orthorhombic La₃As₂S [Immm, no. 71]
functional: r2SCAN meta-GGA
density: 5.84 g/cm³
energy above competing phases: -4 meV/atom
cohesive energy: 5.48 eV/atom
states at Fermi level: 0.31 per eV per atom

rhombohedral V₄Mg₂B₉ [R3̄m, no. 166]
functional: r2SCAN meta-GGA
density: 4.20 g/cm³
cohesive energy: 5.81 eV/atom
states at Fermi level: 0.412 per eV per atom

triclinic W₂Te₂SeS [P1̄, no. 2]
functional: r2SCAN+rVV10
density: 8.93 g/cm³
energy above competing phases: 111 meV/atom
cohesive energy: 4.93 eV/atom
states at Fermi level: 0.03 per eV per atom

RhIn [P4/mmm]
functional: r2SCAN meta-GGA
density: 10.99 g/cm³
cohesive energy: 4.44 eV/atom
states at Fermi level: 0.331 per eV per atom

tetragonal Ru₄YNa₂P₄ [I4/mmm, no. 139]
functional: r2SCAN meta-GGA
density: 5.95 g/cm³
energy above competing phases: 25 meV/atom
cohesive energy: 4.96 eV/atom
states at Fermi level: 0.43 per eV per atom

cubic Cu₃Ge (copper germanide) [Pm3̄m, no. 221]
functional: r2SCAN meta-GGA
density: 8.82 g/cm³
energy above competing phases: 34 meV/atom
cohesive energy: 3.86 eV/atom
states at Fermi level: 0.30 per eV per atom

GeTa2O6 [C2/c]
functional: r2SCAN meta-GGA
density: 7.77 g/cm³
energy above competing phases: 22 meV/atom
cohesive energy: 6.78 eV/atom

trigonal Bi₁₈Zr₂₇CsN₁₈ [P3m1, no. 156]
functional: r2SCAN meta-GGA
density: 7.44 g/cm³
energy above competing phases: 78 meV/atom
cohesive energy: 5.58 eV/atom
states at Fermi level: 0.35 per eV per atom

trigonal Ta₃Se₇ [P3̄, no. 147]
functional: r2SCAN+rVV10
density: 7.63 g/cm³
energy above competing phases: 37 meV/atom
cohesive energy: 5.22 eV/atom

rhombohedral CoFe₆Mn [R3̄m, no. 166]
functional: r2SCAN meta-GGA
density: 7.78 g/cm³
energy above competing phases: 68 meV/atom
cohesive energy: 4.50 eV/atom
states at Fermi level: 0.44 per eV per atom

tetragonal Cu₂Y₂Ca [P4/mbm, no. 127]
functional: r2SCAN meta-GGA
density: 4.72 g/cm³
energy above competing phases: 102 meV/atom
cohesive energy: 3.71 eV/atom
states at Fermi level: 1.11 per eV per atom

hexagonal AlY₃C₃ [P6₃/m, no. 176]
functional: r2SCAN+rVV10
density: 4.60 g/cm³
energy above competing phases: 86 meV/atom
cohesive energy: 6.15 eV/atom